With rev-vdW-DF2, we obtain for Cl6InTl (C2) ((001) biaxial strain, ε = -3.6%) (remark: doubtful) a hole mass (harmonic mean over directions) of 2.216 m_e.

With MS1, we obtain for ytterbium oxychloride (YbOCl) (R-3m) (uniaxial ε_[11-20] = -3%, ε⊥ = 0) (remark: 4f levels left out) a hole mass (harmonic mean over directions) of 1.939 m_e.

Calculations on orthorhombic indium monosulfide with TASK yield a hole mass (harmonic mean over directions) of 0.399 m_e.

With OFR2, we obtain for AuCsSe2Te (C2/c) a hole mass (harmonic mean over directions) of 0.522 m_e.

Calculations on Al3AsIn2P4 (R3m) with PBEsol yield a hole mass (harmonic mean over directions) of 0.254 m_e, a shear modulus (Hill average) of 37.77 GPa, a Young's modulus (Hill average) of 97.00 GPa, an elastic constant C11 of 132.0 GPa and an elastic constant C12 of 49.19 GPa.

With r2SCAN, we obtain for Pb2Se3SiTe (P2_1/m) (lattice fixed to that of Ba2SiTeSe3) a hole mass (harmonic mean over directions) of 1.144 m_e.

With PBEsol, we obtain for CaO6Y2Zr (R3) (under +4.5% shear between [0001] and [11-20]) (remark: doubtful) a hole mass (harmonic mean over directions) of 2.540 m_e.

Calculations on Nb3TeBr7 (P3m1) (on the lattice of Nb3TeI7) with r2SCAN+D3(BJ) (remark: doubtful) yield a hole mass (harmonic mean over directions) of 2.893 m_e.

Calculations on AgGaSTe (Ima2) (at 4.5 GPa) with LDA yield a hole mass (harmonic mean over directions) of 0.597 m_e.

Calculations on Mg2CoAs2O8 (P-1) with r2SCAN (remark: doubtful) yield a hole mass (harmonic mean over directions) of 9.060 m_e.

With r2SCAN+rVV10, we obtain for Ge2H6KTl (Pm) a hole mass (harmonic mean over directions) of 1.110 m_e.

Calculations on PbTaNbO6 (P-1) (P-1 order with 67% unlike pairs) with PBEsol (remark: doubtful: it relaxed to a cell whose proportions differ from the given one's by over 8%) yield a hole mass (harmonic mean over directions) of 0.716 m_e and an energy relative to the Cm order of 1.121 meV/atom.

With mBEEF, we obtain for Br6CsI3Rb2 (C2/m) (remark: doubtful) a hole mass (harmonic mean over directions) of 1.711 m_e.

Calculations on C13H10N4O5 (C2) (external pressure of 0.5 GPa) with HSE06+D3(BJ) (remark: doubtful) yield a hole mass (harmonic mean over directions) of 3.097 m_e.

With r2SCAN+rVV10, we obtain for In4S2Se3Te (Pm) (remark: doubtful: the gap is so narrow that the bands may be inverted) a hole mass (harmonic mean over directions) of 0.467 m_e.

With r2SCAN, we obtain for Au2Ba2S5U (C2/m) (remark: doubtful: the cell isn't fully relaxed) a hole mass (harmonic mean over directions) of 0.843 m_e and a largest spin moment on one atom of 1.970 μB.